* BiNi2O6Sc (No. 146): r²SCAN+U shear modulus 72 GPa, Young's modulus 188 GPa